Computed values

initially clean α-Al2O3(0001) surface with 2.9 O atoms per nm² each replaced by 2 Cl, cell area 1.37 nm² / r2SCAN+rVV10 (remark: a rebuilt layer, which a real surface needn't reach) / mean Cl-Al bond length for added chlorine bonded to 1 Al 2.085 Å